DFT results

Crystal & Space group & System & Method & Remark & Result \\
\hline
PtGa$_{2}$S$_{4}$ & #12 & no spin & r²SCAN+rVV10 & - & D$_{calc}$ 5.40 g/cc; E$_{coh}$ 4.19 eV per atom \\
V4C3 & I4/mmm & - & r2SCAN & - & mean atomic volume 10 Å³/atom \\
Hf$_{3}$P$_{2}$S$_{3}$ & #12 & - & r²SCAN+rVV10 & the magnetic order is undecided & maximum local magnetic moment 0.13 μ_B; saturation magnetic polarisation J$_{s}$ 0.05 T; magnitude of the spin polarisation of the Fermi-level density of states 2 % \\
NaAsN$_{2}$ & #122 & - & diffusion Monte Carlo on cohesion (with LDA's fixed nodes, against r²SCAN) & - & diffusion Monte Carlo correction to the cohesive energy 0.10 eV per atom \\
Os$_{2}$TaAl & #123 & - & r2SCAN & - & total magnetic moment per atom 0.0 μB per atom \\
Ag$_{3}$ScZrTe$_{5}$ & #11 & - & r²SCAN+rVV10 & - & mean atomic volume 27 Å³/atom \\
magnesium carbodiimide (MgCN$_{2}$) & #122 & - & HSE06 & - & computed bandgap energy 5.5 eV \\
Ni2Pd6Te & I4/mmm & - & r2SCAN & the magnetic order is undecided & maximum local magnetic moment 1.11 μ_B; saturation magnetic polarisation J$_{s}$ 0.25 T; magnitude of the spin polarisation of the Fermi-level density of states 38 % \\
MnAlSi$_{2}$ & #62 & - & r2SCAN & - & ΔH$_{f}$ -0.1 eV per atom \\
Mg$_{3}$Co$_{2}$Ru & #164 & - & PBEsol & - & modulus of rigidity 38 GPa; E-modulus 102 GPa \\
MgZnScAlS$_{5}$ & #156 & (01$\bar{1}$2) facet & r²SCAN+rVV10 & - & specific surface energy 0.6 J m⁻² \\
LiFeSiO$_{4}$ & #20 & - & HSE06 & - & computed smallest valence-to-conduction band separation at the same k-point 4.51 eV \\